GaGe2 (P-3m1) was studied in DFT-r2SCAN, where its theoretical density equals 5.38 g/cm3, its E_coh equals 3.50 eV atom⁻¹ and its DOS at EF equals 0.055 per eV per atom.
Within r2SCAN+U, CrMo2F9 (Cmcm) is found to have a magnetic moment of 0.00 μB per atom.
Within PBEsol+DMFT at 600 K with a fixed double counting, L12 Ni3Pd (Pm-3m) (double counting: fixed, kelvin: 600) is found to have a smaller of the magnetic-ion shares of the valence and conduction band edge states in DMFT, taken as 0 when no gap exists or a wide band sets it of 0.00 %.
Within DFT-r2SCAN, Mg3Ta2N4 (P-3m1) (remark: the magnetic order is undecided) is found to have a maximum local magnetic moment of 0.26 μB, a saturation magnetic polarisation Js of 0.14 T, an absolute spin polarisation at the Fermi level of 44 % and a lowest energy among non-FM spin configurations, referenced to FM of 0.0 meV per magnetic atom.
Within DFT-HSE06, linnaeite (Co3S4) is found to have a calculated VBM–CBM gap of 1.58 eV.
Within r2SCAN+rVV10, Cs10Rb2TiPb5Sn3S4 (P1) is found to have a theoretical density of 4.67 g/cm3, an E_compound − E_competing phases of 46 meV atom⁻¹ and an E_coh of 2.89 eV atom⁻¹.
Within r2SCAN+U, CoRh3O6 (Pc) is found to have a theoretical density of 7.67 g/cm3, an E_compound − E_competing phases of 58 meV atom⁻¹ and a DOS at EF of 0.30 per eV per atom.
TlIn3Al4Se8 (P-1) was studied in r2SCAN+rVV10 (remark: the crystal is unstable), where its energy to release solid Se equals 1.63 eV per Se atom.
Within a learned potential, on a structure that the potential relaxed and DFT didn't, CdHf2O5 (C2/c) is found to have a volume of the MLFF-optimized structure without DFT optimization of 11.53 Å^3/atom, an E_f (MLIP energy and geometry, not DFT-relaxed) of -3.157 eV atom⁻¹ and a ΔE_MLIP vs. competing phases (MLIP-relaxed, not DFT-relaxed) of 100 meV atom⁻¹.
Within r2SCAN+rVV10, PtO(SeO4) (C2/c) is found to have a formation enthalpy of -0.47 eV atom⁻¹.
Within DFT-r2SCAN, ZnIn2S4 (I-4) is found to have an exothermicity of the O2 uptake reaction of 3.91 eV per molecule and a first-step gravimetric O2 capacity of 45.4 %.
Within r2SCAN+U, Ni2HfO5 (P21/c) is found to have a volume per atom of 10.6 Å^3/atom.
Bi2Sb2TeSe5 (P-1) was studied in r2SCAN+rVV10, where its E_compound − E_competing phases equals 33 meV atom⁻¹.
Within DFT-PBEsol, a (110)-oriented Co3Si surface (Cmcm) is found to have a work function of 4.43 eV.
Within r2SCAN+rVV10, ScGaSb2 (P2/m) is found to have a volume per atom of 26.7 Å^3/atom.
Within DFT-r2SCAN, HoTi2Al (Pbcm) is found to have a theoretical density of 5.91 g/cm3, an E_compound − E_competing phases of 39 meV atom⁻¹ and a DOS at EF of 0.55 per eV per atom.
Within DFT-r2SCAN, Ta3N2 (P321) is found to have a theoretical density of 15.42 g/cm3, an E_compound − E_competing phases of 60 meV atom⁻¹, an E_coh of 7.79 eV atom⁻¹ and a DOS at EF of 0.27 per eV per atom.
Within revTPSS, WFe2CoP2 (Pmn21) is found to have a volume per atom of 11.2 Å^3/atom.
Within DFT-r2SCAN, AgTiVO5 (P212121) is found to have a theoretical density of 4.53 g/cm3, an E_compound − E_competing phases of 56 meV atom⁻¹ and an E_coh of 5.65 eV atom⁻¹.
Cu3MnScHfO6 (P6322) was studied in r2SCAN+U (remark: the magnetic order is undecided), where its maximum local magnetic moment equals 4.28 μB, its saturation magnetic polarisation Js equals 0.00 T and its lowest energy among non-FM spin configurations, referenced to FM equals 0.0 meV per magnetic atom.
a (331)-oriented ScAuGe surface (F-43m) was studied in DFT-r2SCAN (remark: may be polar), where its surface energy γ equals 1.48 J/m2.
Within DFT-HSE06, CrRuO4 (I41md) is found to have a calculated VBM–CBM gap of 0.39 eV.
LiCuTe (P63mc) was studied in r2SCAN+rVV10, where its magnetic moment equals 0.00 μB per atom.
Li3Fe(O2)3 (P6322) was studied in r2SCAN+U, where its maximum local magnetic moment equals 3.86 μB, its saturation magnetic polarisation Js equals 0.00 T and its lowest energy among non-FM spin configurations, referenced to FM equals -63 meV per magnetic atom.